r2SCAN meta-GGA gives the (0 0 1) surface plane of thorium germanide Th2Ge [I4/mcm, No. 140] a surface energy γ of 1.34 J m⁻². r2SCAN+rVV10 gives the (0001) surface plane of CsPd3Bi2 intermetallic [R-3m, No. 166] (another cut) a surface energy γ of 0.44 J m⁻². r2SCAN meta-GGA gives the (0 1 1) surface plane of PdAu intermetallic [Pmma, No. 51] a surface energy γ of 1.28 J m⁻². r2SCAN+rVV10 predicts that the (0 0 1) surface plane of lead titanium tin oxide PbTi2SnO6 [P1, No. 1] has a surface energy γ of 0.50 J m⁻². DFT (PBE) gives the (010) surface of C49 TiSi2 [Cmcm] a surface energy γ of 1.68 J m⁻². DFT (PBE) predicts that the (0001) surface of KTa2Se4 [P-6m2] (another cut) has a surface energy γ of 0.45 J m⁻². DFT (PBE) predicts that the (10-10) surface plane of LaYRu3Ir intermetallic [P-3m1, No. 164] has a surface energy γ of 1.68 J m⁻². r2SCAN+rVV10 predicts that the (2 1 0) surface plane of lithium magnesium platinum antimonide LiMgPtSb [F-43m, No. 216] has a surface energy γ of 0.71 J m⁻².